Calculated properties

clean (0001) facet of Ru, isopropoxodimethylaluminium adsorbed on a full inhibitor layer of aniline (bound by aniline → C6H6N* + ½ H2; 1.9 per nm²), less one molecule per cell,, 1.57 nm² surface unit cell | r2SCAN+rVV10 | shortest distance from the molecule's C to the surface's Ru: 2.25 Å | shortest distance from the molecule's Al to the surface's Ru: 2.55 Å | height of the precursor's Al above the undisturbed layer's top heavy atom: -0.1 Å | net Bader charge of the adsorbed molecule: 0.24 e